First-principles data

Crystal, Space group, System, Theory, Remark, Result
CrSnS2, "R-3m, no. 166", -, GGA-PBEsol, not the ground state, wavenumber of the lowest-lying optical phonon at the Brillouin zone centre (negative if imaginary) 23.47 cm⁻¹
IrAgCu3, Cm, -, PET-OMAD-S (machine-learned potential), -, wavenumber of the lowest-lying optical phonon at the Brillouin zone centre (negative if imaginary) 52.53 cm⁻¹
PdF4, Fdd2, +0.8% biaxial strain in the (001) plane, r2SCAN meta-GGA, -, wavenumber of the lowest-lying optical phonon at the Brillouin zone centre (negative if imaginary) 60.16 cm⁻¹; average electronic part of the relative permittivity 4.065; directionally averaged long-wavelength refractive index 2.016
Sr3BeN2O, "P4/mmm, no. 123", -, PET-OMAD-S (machine-learned potential), -, wavenumber of the lowest-lying optical phonon at the Brillouin zone centre (negative if imaginary) 79.53 cm⁻¹; mean phonon thermal conductivity κ_ph at a temperature of 300 K 4.346 W/m·K; 300 K lattice thermal conductivity (LTC) transverse to the c axis 5.023 W/m·K; phonon thermal conductivity along the c-axis at room temperature 2.992 W/m·K; Tr(κ_L)/3 at room temperature with zero isotopic mass variance 4.355 W/m·K
NbRhNi, "I4mm, no. 107", -, PET-OMat-S (machine-learned potential), -, wavenumber of the lowest-lying optical phonon at the Brillouin zone centre (negative if imaginary) 151.1 cm⁻¹
In5As4Sb, R3m, -, GAM, -, wavenumber of the lowest-lying optical phonon at the Brillouin zone centre (negative if imaginary) 26.73 cm⁻¹
CaYPt2, "P4/mmm, no. 123", +1.5% uniaxial strain along [001], GGA-PBEsol, -, wavenumber of the lowest-lying optical phonon at the Brillouin zone centre (negative if imaginary) 73.01 cm⁻¹
YPd3P, "I4mm, no. 107", -, GGA-PBEsol, -, wavenumber of the lowest-lying optical phonon at the Brillouin zone centre (negative if imaginary) 109.9 cm⁻¹; basal-plane resistivity due to electron-phonon scattering at room temperature 31.78 μΩ cm; ρ_ph(300 K) along c 29.77 μΩ cm; electron-phonon coupling constant λ 0.421; electronic mean free path at room temperature 5.202 nm